First-principles data

| Compound | Symmetry | experimental value | Functional | Result |
|---|---|---|---|---|
| Mg11Mo12O48 | C2/m | - | r2SCAN+U | mass density 3.81 g/cm³ |
| CsTaF6 | R-3 | - | r²SCAN | mass density 4.90 g/cm³; ΔE vs. competing phases -64 meV per atom; cohesive energy of the solid 5.28 eV atom⁻¹ |
| Ca₂MnN₃ | C2/c | - | r²SCAN | mass density 3.65 g/cm³; cohesive energy of the solid 4.61 eV atom⁻¹ |
| Cu₄S₃ | P-3m1 | - | r²SCAN | mass density 5.13 g/cm³; ΔE vs. competing phases 11 meV per atom; cohesive energy of the solid 3.76 eV atom⁻¹; total density of states (TDOS) at EF 0.69 per eV per atom |
| AcSn₃ | I4/mmm | - | r²SCAN | mass density 8.01 g/cm³; cohesive energy of the solid 3.81 eV atom⁻¹; total density of states (TDOS) at EF 0.596 per eV per atom |
| CdZnPBr | Pna2₁ | - | r²SCAN | mass density 4.50 g/cm³; ΔE vs. competing phases 22 meV per atom |
| Cs₂La₄O₄Te₃ | I4/mmm | - | r²SCAN | mass density 5.94 g/cm³; cohesive energy of the solid 5.45 eV atom⁻¹ |
| Ca3N2 | P-1 | Ca3N2 (Ia-3): density = 2.63 g/cm³ (288 to 298 K) | r²SCAN | mass density 2.66 g/cm³; ΔE vs. competing phases 49 meV per atom; cohesive energy of the solid 4.07 eV atom⁻¹ |